Simulation summary

crystal, space group, method, remark, result
La2Rh3, Fdd2, DFT-r2SCAN, -, density of states at the Fermi level 0.97 per eV per atom
CsCoPO4, P21/c, r2SCAN+U, -, magnetization 0.074 T
Ca2LaCu4Si4, Immm, DFT-r2SCAN, "metallic, and in good metals electrons carry most of the heat", Pugh ratio (K/G) 1.89; longitudinal sound velocity 5.61 km/s; sound velocity v_T (shear mode) 3.12 km/s; average speed of sound 3.48 km/s; T_Debye 391 K; glass limit of κ_lat 0.94 W m-1 K-1
FeCr(PO4)2, R3, r2SCAN+U shifted to the HSE06 gap, -, long-wavelength index of refraction 1.82; electronic dielectric constant 3.30; refractive index at 589 nm 1.86; zero-frequency electronic birefringence Δn(0) 0.037; 589 nm birefringence 0.038; Abbe no. 25
Cs3NaPb4, Cmcm, DFT-r2SCAN, -, conduction-band effective mass 0.45 m0
NiAsO2, P1, r2SCAN+U, -, formation energy relative to the convex hull 273 meV/atom; crystallographic density D_x 5.13 g/cc
PbTh2N2, I4/mmm, DFT-r2SCAN, -, spectral position of the reflectivity minimum 640 nm; minimum reflectance of the dip 16 %
PtTlH4, C2/c, DFT-r2SCAN, -, "plasma frequency ω_p 1.81 eV; v_F,rms 6.58 ×10⁵ m/s; ρ_0 × λ 109 ×10⁻¹⁶ Ω m²; lowest free-carrier plasma energy 0.75 eV; maximum Drude plasma frequency 2.92 eV; ρλ product along the best axis 44.4 ×10⁻¹⁶ Ω m²"
CaPbMnBr6, P-31c, r2SCAN+U+rVV10, -, formation energy -1.51 eV/atom
Hf6Pt7Al16, Fm-3m, DFT-r2SCAN, -, real part of the relative permittivity at 633 nm 7.6; imaginary part of the dielectric constant at a wavelength of 633 nm 17
Sc2IrGa2, P4/mbm, DFT-r2SCAN, -, formation energy -0.80 eV/atom
CuAl7, Fm-3m, DFT-r2SCAN, -, ⟨q_Bader⟩(Cu) -0.86 e; ⟨q_Bader⟩(Al) 0.12 e
IrPCl2, P3m1, r2SCAN+rVV10, -, minimum phosphorus–chlorine bond distance d_min 2.02 Å; minimum iridium–phosphorus bond distance d_min 2.25 Å; minimum iridium–chlorine bond distance d_min 2.59 Å
Zn2TeF8, C2/m, DFT-r2SCAN, -, occupation n_2p per F atom 5.7; centroid of the occupied F 2p PDOS (E_VBM = 0) -3.98 eV
LaMgAuGa, F-43m, DFT-r2SCAN, -, 400–700 nm absorption cross section per volume of a sphere in water in the small-particle limit 20 μm²/μm³; 700–1350 nm absorption cross section per volume of a sphere in water in the small-particle limit 3.7 μm²/μm³
RbCoTeO6, P312, r2SCAN+U, -, effective density of states in the valence band at 300 K 1.5e+20 cm^-3; energy offset ΔE to the next same-spin valence band 0.28 eV; separation of the valence-band edges of the two spin channels 0.36 eV
Sc3Ru3GaGe2, P-62m, DFT-r2SCAN, -, "occupation n_4p per Ga atom 2.3; gallium 4p band centre (filled states only, Fermi level at zero) -2.89 eV; occupation n_4s per Ge atom 1.4; germanium 4s band centre (filled states only, Fermi level at zero) -8.94 eV; occupation n_4p per Ge atom 3.1; germanium 4p band centre (filled states only, Fermi level at zero) -2.83 eV"
EuOsRhSi2, I-4m2, DFT-r2SCAN, -, magnetization 0.92 T; spin polarization of the density of states at the Fermi level 40 %
Co3CrO8, Cc, r2SCAN+U, -, "m*_h,b 2.7 m0; effective mass of holes at 4° to the a-axis 4.2 m0; hole effective mass m_h* at 4° from the (001) normal 17 m0"
C9H6N2O3, P21/c, r2SCAN+rVV10 shifted to the HSE06 gap, -, refractive index at 27° from [001] at a wavelength of 589 nm 1.72; index of refraction for b-polarized light (589 nm) 2.17; refractive index at 589 nm for light polarized at 59° to a 2.18
Y2Pd3Ga4Al, P-4m2, DFT-r2SCAN, -, ρλ along the worst axis 30.7 ×10⁻¹⁶ Ω m²
Y2Te5, Cmcm, r2SCAN+rVV10, -, minimum Te–Te interatomic distance 3.08 Å; minimum yttrium–tellurium bond distance d_min 3.13 Å
Rb2PrGdO4, P-3m1, r2SCAN shifted to the HSE06 gap, 4f levels left out, photon energy at which the direct absorption coefficient reaches 1 μm⁻¹ 5.10 eV; computed offset of the absorption onset above the band gap 0.21 eV; photon energy at which the direct absorption coefficient reaches 10 μm⁻¹ 5.39 eV; direct contribution to the absorption coefficient at 589 nm 0.00 per μm; limiting efficiency of a 0.5-micrometre-thick solar cell based on the direct absorption spectrum 0.0 %
Y3Rh7Zn2, R-3m, DFT-r2SCAN, -, ⟨q_Bader⟩(Y) 1.72 e; ⟨q_Bader⟩(Rh) -0.78 e; ⟨q_Bader⟩(Zn) 0.15 e